amorphous InGaZnO4 with a low mass density of 5.53 g cm⁻³, Ga atom (bonded to 4 O; 2.66 Å from the defect) at an O vacancy holding two H (charge 0; as two H on metals; the missing O was bonded to 2 In, 1 Ga and 1 Zn; nearest metals Ga at 1.7 Å, Zn at 2.1 Å, In at 2.5 Å, In at 2.8 Å and Ga at 2.9 Å)
functional: LAK on r2SCAN geometries
remark: such values missed their lab check; a learned potential made the glass
⁷¹Ga QCC (C_Q): 16.0 MHz

SiCl2F2* dissociation to SiCl2F* + F* on the NiSi(111) surface exposing both Ni and Si
functional: harmonic transition-state theory on RPBE//rev-vdW-DF2
remark: the saddle is mainly another motion than the bond's breaking; the reactant is unbound in this method, so this means little
lg(k_fwd/s⁻¹) at 200 °C: 2.7
lg(k_fwd/s⁻¹) at 300 °C: 4.3
lg(k_fwd/s⁻¹) at 400 °C: 5.4

isolated system of one neutral hydrogen atom and one neutral antimony atom, pair potential normalized to the Coulomb repulsion of the bare nuclei, lowest electronic state obtained
functional: scalar-relativistic r2SCAN
remark: not checked against measurements
screening function χ at an internuclear separation of 0.05 Å: 0.648
screening function χ at an internuclear separation of 0.07 Å: 0.566
screening function χ at an internuclear separation of 0.1 Å: 0.470
screening function χ at an internuclear separation of 0.125 Å: 0.406
screening function χ at an internuclear separation of 0.15 Å: 0.355
screening function χ at an internuclear separation of 0.2 Å: 0.283

a-InGaZnO (In:Ga:Zn = 3:1:2), O atom (bonded to 3 In and 2 Zn; to 3 In and 1 Zn without the defect; 2.85 Å from the defect) at an O vacancy holding one H (charge -1; as H on metal; the missing O was bonded to 3 In and 1 Zn; nearest metals Zn at 1.7 Å, In at 2.1 Å, In at 2.4 Å, In at 2.5 Å and In at 3.5 Å)
functional: DFT (r2SCAN)
remark: not checked against measurements; a learned potential made the glass; it may ionize in a larger cell; metals trap two of the electrons, and in HSE06 such forms are almost never as stable as charge +1; without the cell's charged background, about 0.2 eV higher per unit of positive charge; with the core hole its sign may differ
initial-state O 1s core-level binding energy shift relative to the O average in the defect-free film: -0.61 eV
initial-state ΔBE(O 1s) vs. the same atom without the defect: -0.05 eV

diamond cubic Si (Fd-3m), Pt on Si's site next to interstitial C, charge +1, spin 1/2, about Cs symmetry, nucleus: Si with 4 Si at 2.34 to 2.36 Å, 3.19 Å from the atom with the most spin, mean of 2 alike
functional: DD-PBE0 on HSE06 geometries
remark: the isotropic part lacks core polarization
A_iso(²⁹Si): -34.0 MHz
b(²⁹Si) (A∥ = a + 2b): -4.41 MHz

1 ML H(fcc)/Ru(0001), reaction BuSH → SH* + C4H9* (BuSH = butanethiol), supercell area of 1.01 nm²
functional: r2SCAN+rVV10
dTS(C–S) of the bond cleaved in the reaction: 2.68 angstrom
TS imaginary frequency (lower bound): 99 cm^-1

H interstitial near the amorphous HfO2/amorphous SiO2 interface, d = 0.8 Å from interface 1 into a-SiO2, bonding: 1 O (q = +1), 1 Hf (q = -1), EF = VBM of a-HfO2, reference: molecular H2
functional: HISS
remark: one site in one model; the H stays a proton, with its electrons on the stack's own atoms; not converged with the cell's size; not checked against measurements
formation energy for a defect charge of 0: 1.99 eV

gas-phase dissociation Bi(OMe) → Bi + OCH3
functional: PBE0-D3(BJ)//ωB97X-D3(BJ)
remark: not checked against measurements
bond dissociation energy (BDE) at 0 K: 2.09 eV

gaseous Ti(SiH3)4, name: tetrakis(silyl)titanium
functional: binary-encounter-Bethe (BEB) theory on Hartree-Fock orbitals with an ωB97M-V threshold
remark: not checked against measurements; Hartree-Fock's electronic state may differ from DFT's
total electron ionization (EI) cross-section maximum: 22.5 Å²
incident electron energy at maximum ionization cross section: 60 eV

Si (Fd-3m) with Al on 3.12% of the Si sites (1.5×10²¹ cm⁻³), periodic array of neutral dopants, at the undoped r2SCAN lattice, no spin-orbit coupling
functional: HSE06 on r2SCAN geometries
remark: not checked against measurements
hole Fermi energy measured down from the top of the valence band: 0.353 eV
distance of the Fermi level below the bottom of the conduction band: 1.367 eV

wet-etch step in which aqueous H2PO4⁻ breaks the Si-O bond of the SiO2 cluster model Si(OSiH3)2F-OSiH3, with 3 extra explicit water molecules and 1 M etchant, via an associative route
functional: r2SCAN-D4/SMD//B3LYP-D4
remark: this method missed its lab check
G(reactant complex) − G(separated reactants) at 25 °C: 30.6 kJ mol⁻¹
relative Gibbs energy of the intermediate adduct (25 °C, separated reactants taken as zero): 16.5 kJ mol⁻¹
Gibbs free energy of TS2 (Si–O bond cleavage with H transfer) relative to the separated reactants at 25 °C: 36.2 kJ mol⁻¹
Gibbs energy ΔG of the post-reactive complex relative to the reactants at infinite separation (25 °C): 17.9 kJ mol⁻¹

dangling bond on a Ga atom back-bonded to two As and one O, near the interface between Al2O3 and GaAs(001) terminated by Ga, 0.7 Å inside GaAs from interface 1, the cation-terminated top GaAs (001) surface capped by Al2O3
functional: HISS
remark: one site in one model; the same calculation in HSE06 failed its lab check on Si and SiC
thermodynamic charge transition level ε(+1/-1) referenced to the GaAs valence band maximum: 1.33 eV

amorphous HfO2 surface with OH at an areal density of 6.7 nm⁻², O atom (bonded to H and C; donating an H bond to O) of intact adsorbed HCOOH, adsorbed at an areal density of 0.84/nm²
functional: HSE06 ΔSCF on r2SCAN+rVV10 geometries
remark: not checked against measurements; one small patch, and a learned potential made the glass; at best metastable, as a reacted form is lower
XPS chemical shift of O 1s vs. O bonded to H and C in the free HCOOH molecule: -2.42 eV

cyclo[CH2CH2CHCHCH] adsorbed on Si/Ti-terminated C54-TiSi2(131) (axes a < b < c)
functional: r2SCAN+rVV10//rev-vdW-DF2
remark: the same calculation in rev-vdW-DF2 missed its lab check
reaction energy of formation from gaseous CH4 and gaseous H2: 4.64 eV

gaseous HfCp(OH)2⁺, singlet, cation of: (cyclopentadienyl)dihydroxohafnium
functional: ωB97X-D3(BJ)
Hirshfeld partial charge on hafnium: 1.02 e
Hirshfeld charge of the cyclopentadienyl ligand: 0.24 e
Hirshfeld group charge of each hydroxido ligand: -0.13 e

monoclinic (P21/c) ZrO2 with Al on 6.25% of the cation sites, Ce on 3.12% of the cation sites and compensating vacancies on 1.56% of the O sites, stress-free, one quasi-random Zr29Al2CeO63 cell
functional: DFT (PBEsol)
remark: not checked against measurements
mean high-frequency relative permittivity: 5.28

dissociative (e,2e) reaction of gas-phase Sn(O)H leading to neutral SnH and the O⁺ ion
functional: ωB97M-V//ωB97X-D3(BJ)
remark: not checked against measurements
0 K thermochemical limit for the reaction: 17.31 eV

surface reaction Ti(CH3CH(CH2)CH3)I3(ads) → Ti(CH3C(CH2)CH3)I3(ads) + H(ads) on Al-terminated Al3Ti(110)
functional: RPBE//rev-vdW-DF2
remark: this method puts whole depositions too far uphill
ΔEr (each adsorbed species calculated separately): 0.72 eV

(001)-oriented polar orthorhombic Hf0.5Zr0.5O2 (space group Pca2_1) between short-circuited (110)-oriented tungsten electrodes, film: ordered alloy of 8 cation planes, electrodes: bcc W strained to the film, interfaces: abrupt, single domain, P reference: cubic fluorite, added N at top interface: 1/2 per outermost cation, P direction: away from top interface
functional: RPBE on r2SCAN+rVV10 geometries
remark: the same calculation in HSE06 missed its lab check
electron Schottky barrier height with polarization pointing away from the interface: 1.60 eV
electron barrier height for polarization directed toward the interface: 1.70 eV
depth of the valence-band maximum below the electrode Fermi level (P away from the interface): 2.57 eV
φBp at the interface where P points from the film into the electrode: 2.46 eV

W on the Co site at the Σ11 (113)[1-10] symmetric tilt grain boundary of fluorite-structured CoSi2, with 2.13 solute atoms per square nanometre
functional: LAK + Landauer transport
remark: the same calculation in r2SCAN missed its lab check on pure metals' clean boundaries; may not be converged
segregation-induced change in GB specific resistance: -0.14 fΩ m²
RA product: 1.93 fΩ m²
mean electron reflectivity: 60.5 %
G/A (Landauer): 0.3143 ×10¹⁵ S/m²

GaN (0001) face covered with adsorbed hydrogen, reaction Al(CH3)3(g) + H* → Al(CH3)2* + CH4(g) (exchange with a surface group; the molecule's C atom bonds to the surface group's H atom, and the rest of the molecule stays on the surface) at a surface Ga atom, θ_H = 0.75 ML, cell area 1.05 nm²
functional: ωB97M-V//r2SCAN+rVV10
remark: not checked against measurements; other bonds change too
activation energy from the start of the reaction path: 2.03 eV
energy of the transition state above the separated reactants: 0.60 eV
backward barrier from the adsorbed products: 2.26 eV

gas-phase ion-pair formation e⁻ + SiH3(SiMe3) → SiH3⁻ + SiMe3⁺ + e⁻
functional: B2GP-PLYP-D3(BJ)//ωB97X-D3(BJ)
remark: not checked against measurements
0 K thermochemical limit for the reaction: 8.23 eV

polar orthorhombic (Pca21) ZrO2 with Ge on 6.25% of the cation sites, (111) film at -1% biaxial strain, one quasi-random Zr30Ge2O64 cell, single domain, axis 1 the long one and 3 along the polarization as counted from fluorite
functional: r2SCAN+rVV10
clamped-ion piezoelectric constant e33: 0.60 C/m2
internal-strain term of e33: -2.85 C/m2
frozen-ion elastic constant C33: 445 GPa

reaction W((CH3)3CN)2(CH3NCH2)(N(CH3)2)* → W((CH3)3CN)2(N(CH3)2)* + CH3NCH2* on W(110)
functional: RPBE//rev-vdW-DF2
remark: the barrier may be too low, as DFT didn't follow the whole path; an earlier saddle may be higher
reaction barrier measured from the adsorbed reactant: 0.20 eV

AlN(0001) with 75% NH2 and 25% NH3 on the top-layer Al sites, surface N atom (bonded to 2 H and Al, and to Zr of the adsorbate; accepting an H bond from N, donating an H bond to Cl, donating an H bond to N; level with the adsorbate-free surface's top heavy atom; one of 3 alike) beside intact adsorbed ZrCl4, adsorbed at an areal density of 1.00/nm²
functional: HSE06 ΔSCF on r2SCAN+rVV10 geometries
remark: its lab check passed, but had no case like this; the slab has an unscreened polarization field; the slab's own field lowers the top's lines by roughly 0.55 eV against the substrate's
N 1s core-electron binding energy (CEBE) from the adsorbate-free substrate's vacuum level on a scale anchored to one measured line: 401.54 eV
XPS chemical shift of N 1s from the substrate component: 0.79 eV

zinc-blende GaAs (F-43m), vacancy of As, charge 0, spin 1/2, about Cs symmetry, nucleus: As with 4 Ga at 2.44 to 2.51 Å, 5.99 Å from the atom with the most spin, mean of 2 alike
functional: hybrid DFT (HSE06)
remark: this charge is never the stable one; the isotropic part lacks core polarization; in a test radical the isotropic part was over 25% off the all-electron value
Fermi contact hyperfine constant of ⁷⁵As: 114 MHz
b(⁷⁵As) (anisotropic hf term, A∥ = a + 2b): 7.28 MHz

gas-phase dissociation SbH(NHMe)2⁺ → SbH(NHMe) + NHMe⁺ (rearranged)
functional: ωB97M-V//ωB97X-D3(BJ)
remark: not checked against measurements
dissociation energy at 0 K: 0.64 eV

gas-phase protolysis Rh(C2H4)2(acac) + HCl → Rh(C2H4)2Cl + Hacac, Hacac: acetylacetone (enol), acac: acetylacetonate
functional: ωB97M-V//ωB97X-D3(BJ)
κ_Eckart (highest TS, 100 °C): 1
κ_Eckart (highest TS, 200 °C): 1
κ_Eckart (highest TS, 300 °C): 1
κ_Eckart (highest TS, 400 °C): 1

gaseous AcOEt⁻, doublet, in loosely held pieces, anion of: ethyl acetate
functional: ωB97X-D3(BJ)
remark: the ion is at best metastable
zero-point energy: 2.967 eV

diffusion of oxygen atoms through the body-centred cubic molybdenum lattice
functional: DFT (PBEsol)
remark: the same calculation in r2SCAN missed its lab check
energy of substitutional O above the most favourable O configuration there: 0.21 eV
E(O_i) − E(most stable O state there): 0.00 eV

a-InGaZnO (In:Ga:Zn = 1:3:2), Ga atom (neighbours O at 1.82, 1.86 and 1.93 Å; H at 1.55 Å; nearest metal Ga at 3.20 Å; 1.55 Å from the defect) at an O vacancy holding one H (charge -1; as H on metal; the missing O was bonded to 2 Ga and 1 Zn; nearest metals Zn at 1.2 Å, Ga at 1.8 Å, Ga at 2.2 Å, Zn at 3.1 Å and Zn at 3.6 Å)
functional: r2SCAN ΔSCF
remark: not checked against measurements; a learned potential made the glass; metals trap two of the electrons, and in HSE06 such forms are almost never as stable as charge +1; includes a lasting rearrangement of the glass; without the cell's charged background, about 0.2 eV higher per unit of positive charge
Ga 2p core-level binding energy shift relative to the Ga average in the defect-free film: -0.38 eV

interstitial H in amorphous In-Ga-Zn oxide (In:Ga:Zn = 1:1:4), charge -1, with H bonded to Zn at 1.70 Å, In at 1.91 Å, and 2.50 Å from the nearest O
functional: DFT (r2SCAN)
remark: a learned potential made the glass; this method's wavenumbers just missed their lab check
top harmonic frequency among the H vibrations: 1634 cm^-1
Bader atomic charge of H: -0.47 e